First-principles data

- IGZO (InGaZnO4) [P2/m, No. 10], V_In–Ga_Zn, with an ordered cation distribution, In sublattice site surrounded by 6 O at 2.19 Å on average, net spin moment 2 μB when the charge is +2 and 1 μB when it is +1: HSE (remark: the same atoms are lower as another defect; from an extrapolated curve; such values missed their lab check) E_rel (q = +2, from the q = +1 geometry) 1.01 eV, Huang–Rhys factor for lattice relaxation after the charge-state change +1 → +2, evaluated in charge state +2 31